When the Be–Sn complex (Be_C–Sn_C) in cubic diamond (C) (charge -1, spin 1/2, about C3v symmetry, nucleus: C with 4 C at 1.52 to 1.57 Å and 1 Be at 2.06 Å, 2.06 Å from the atom with the most spin, mean of 3 alike) is calculated with HSE06, the smallest-magnitude principal component of the carbon-13 HFC tensor is 20.0 MHz, the middle principal component of the carbon-13 HFC tensor (ordered by magnitude) is 20.1 MHz, the largest-magnitude principal value of the ¹³C hyperfine tensor is 26.5 MHz and the core spin-polarisation contribution to the ¹³C Fermi contact term is -0.17 MHz.
When Cl on C's site next to vanadium (V, which isn't a vacancy) on Si's site in 4H-SiC [P63mc] (4H polytype, charge -1, spin 3/2, on the hexagonal site of C and the hexagonal site of Si, about Cs symmetry, nucleus: C with 3 Si at 1.83 to 1.84 Å and 1 V at 1.99 Å, 1.99 Å from the atom with the most spin, mean of 3 alike) is calculated with HSE06, the smallest-magnitude principal component of the carbon-13 HFC tensor is -7.56 MHz, the middle principal component of the carbon-13 HFC tensor (ordered by magnitude) is -8.93 MHz, the largest-magnitude principal value of the ¹³C hyperfine tensor is -10.4 MHz and the core spin-polarisation contribution to the ¹³C Fermi contact term is 1.57 MHz.